Simulation summary

Task: estimate the PET-OMat-S (machine-learned potential) result for a (100) slab of orthorhombic Al$_{5}$NP$_{3}$As [Imm2] (slab thickness = 3.8 Å).
Answer: E$_{surf}$ 0.6 J m-2

Q: What does vdW-DF3-opt2 give for a (11-20) slab of trigonal Nb$_{2}$W$_{3}$Mo$_{4}$ [P-3m1] (slab thickness = 8.9 Å) (remark: doubtful: it includes the strain energy of another functional's geometry)?
A: The E$_{surf}$ is 3.2 J m-2.